Calculated properties

DFT (r2SCAN) predicts that Se on the O site in monoclinic zirconia [P2₁/c] (oxygen site having 3 zirconium neighbours, mean distance 2.09 Å, excess of spin-up over spin-down worth 0 μB at charge +8 and 1 μB at charge +7) (remark: it has rearranged away from the named sites; one charge is never the lowest (negative U); an unsure charge correction; the host also self-traps holes; such energies were too low in their lab check) has a vertical photoionization energy (hole release from charge +8) of 2.09 eV.
DD-PBE0 on HSE06 geometries predicts that Sn on Hf's site next to interstitial N in monoclinic HfO2 [P21/c] (charge 0, spin 1/2, about C1 symmetry, nucleus: O with 1 Sn at 2.02 Å and 2 Hf at 2.02 to 2.13 Å, 2.76 Å from the atom with the most spin) has an isotropic ¹⁷O hyperfine coupling a of -9.11 MHz, an axial ¹⁷O hyperfine coupling b (A∥ = a + 2b) of -3.47 MHz, a quadrupole coupling eQVzz/h of ¹⁷O of -2.64 MHz and a net spin on the atom (in its Voronoi cell) of 0.020 electrons.
r2SCAN+rVV10 gives the band of the Ge-H stretch of GeH bonded to three Ge (the higher in wavenumber of 2 such; 2 modes per cell) at the reacting site after the step Ge-H* + SiMe3(NMe2) → Ge-SiMe3* + HNMe2 on Ge(111) with each topmost Ge atom capped by a single H (1.2 nm² per periodic cell) (remark: not checked against measurements; the product may have lower forms) an infrared intensity (per cell, field normal to the surface) of 43 km/mol.
RPBE on r2SCAN geometries gives Cd migration by the vacancy mechanism in Ti5Si3 [P63/mcm] (on Ti's site, paired with a vacancy of Ti, rich limits set by the pure elements or spontaneous vacancies, ignoring other compounds) (remark: the same calculation in r2SCAN missed its lab check; an upper bound; diffusion in real samples may be far faster) an activation energy of diffusion with equilibrium vacancies (Ti-rich) of 4.97 eV and an activation energy of diffusion with equilibrium vacancies (Si-rich) of 3.77 eV.
RPBE + harmonic transition-state theory on rescaled rev-vdW-DF2 geometries and vibrations gives O diffusion toward the bulk at the Sc-terminated ScSi(010) surface (axes c < a < b, 1.7 O atoms/nm², from its most stable site up to 2.15 Å deep to that 2.15 to 4.3 Å deep) (remark: not checked against measurements; run without spin, though it may be magnetic) a log10 of the rate constant in s⁻¹ (200 °C) of 9.7, a log10 of the rate constant in s⁻¹ (300 °C) of 10.3 and a log10 of the rate constant in s⁻¹ (400 °C) of 10.7.
DFT (r2SCAN) gives a W_Al substitutional defect at the Σ9 (221)[11̄0] symmetric tilt GB in RuAl (CsCl type) (solute swapped for an Al atom 2.6 Å from the plane of the boundary, one per 0.80 nm² of boundary area) (remark: not checked against measurements) a segregation energy from a substitutional site in bulk RuAl (negative if bound) of 0.40 eV.
DFT (PBEsol) gives the band of the symmetric Ge-H stretch of GeH3 bonded to Ge (one mode per cell) at the reacting site after the step Ge2H6(g) → GeH3* + GeH3* (at the two atoms of one dimer (bare Si and bare Ge)) on Si (001) (2×1 phase, H-capped elsewhere) (2.4 nm² per periodic cell) (remark: the product may have lower forms) a mean length of the stretching bonds of 1.537 Å.
HSE06 on r2SCAN+rVV10 geometries gives oxygen-deficient ferroelectric o-phase ZrO₂ (Pca2_1), uncompensated, O-site vacancy fraction 1.56% ((001) orientation, -2% equibiaxial strain, Zr₃₂O₆₃ simulation cell, homogeneous switching through the tetragonal (T) phase) (remark: not checked against measurements) a switching barrier of 39.6 meV per formula unit.
HSE06 on r2SCAN+rVV10 geometries predicts that an SnS-type monolayer of SnSiS₂ (Si and S above, Sn and S below) (relaxed from a polar initial structure) (remark: not checked against measurements; another form is lower than the polar one) has a valence band maximum relative to the vacuum above (at Γ) of -6.100 eV and a conduction band minimum relative to the vacuum above (at Y) of -4.551 eV.
r2SCAN on HSE06 geometries gives Y on the Al site adjacent to Zr on the Al site in aluminum nitride (charge -1, spin 1, about Cs symmetry, nucleus: Al with 4 N at 1.88 to 1.90 Å, 5.41 Å from the atom with the most spin, mean of 2 alike) (remark: sensitive to the k-mesh) a quadrupole coupling eQVzz/h of ²⁷Al of 1.69 MHz and a net spin on the atom (in its Voronoi cell) of 0.003 electrons.
binary-encounter-Bethe (BEB) theory on Hartree-Fock orbitals with an ωB97M-V threshold predicts that gaseous Cu(OH)2 (name: dihydroxocopper) (remark: not checked against measurements; its ionization threshold is unsure) has a total electron-impact ionization cross section at 12 eV of 0.0504 Å² and a total electron-impact ionization cross section at 15 eV of 0.460 Å².
G0W0@ωB97X-D3(BJ)//ωB97X-D3(BJ) predicts that gaseous Pt(CO)2(py) (name: dicarbonyl(pyridine)platinum) (remark: not checked against measurements) has a binding energy of occupied level 7 (counted from the highest, with levels of like energy grouped) of 12.2 eV, a binding energy of occupied level 8 (counted from the highest, with levels of like energy grouped) of 13.8 eV, a binding energy of occupied level 9 (counted from the highest, with levels of like energy grouped) of 14.6 eV, a binding energy of occupied level 10 (counted from the highest, with levels of like energy grouped) of 14.6 eV, a binding energy of occupied level 11 (counted from the highest, with levels of like energy grouped) of 15.0 eV and a binding energy of occupied level 12 (counted from the highest, with levels of like energy grouped) of 15.1 eV.
r2SCAN on HSE06 geometries predicts that Os on Ti's site in tetragonal SrTiO3 [I4/mcm] (charge +3, spin 1/2, about C1 symmetry) (remark: some of the distortion may be the host's own) has a net spin on all the O atoms of 0.40 electrons, a net spin on all the Os atoms of 0.56 electrons, a net spin on all the Sr atoms of 0.01 electrons and a net spin on all the Ti atoms of 0.02 electrons.
hybrid DFT (HSE06) predicts that Cu on the Al site in ordered AlSb₀.₅As₀.₅ [P4̄m2] (atomically ordered alloy) has a distance from the Cu atom to its nearest neighbour, As (charge 0) of 2.40 Å, a displacement of the Cu atom from the lattice site (charge 0) of 0.18 Å, a distance from the Cu atom to its nearest neighbour, As (charge -1) of 2.42 Å, a displacement of the Cu atom from the lattice site (charge -1) of 0.11 Å, a distance from the Cu atom to its nearest neighbour, As (charge -2) of 2.41 Å and a displacement of the Cu atom from the lattice site (charge -2) of 0.08 Å.
ωB97M-V//ωB97X-D3(BJ) gives the gas-phase dissociative electron attachment e⁻ + Sb(tBu)Cl2 → Sb(tBu)Cl + Cl⁻ (remark: not checked against measurements) a thermochemical threshold energy at 0 K of -0.09 eV.
DFT (PBEsol) gives the band of the B-Cl stretch of Cl bonded to B and two Mo (mixed with the Mo-B stretch of B bonded to two Cl and three Mo; B-Cl stretch of Cl bonded to B and Mo; one mode per cell) at the reacting site after the step BCl3 → BCl2* + Cl* on bare Mo(110) surface (1.1 nm² per periodic cell) (remark: not checked against measurements; the product may have lower forms) an infrared intensity (per cell, field normal to the surface) of 0.9 km/mol.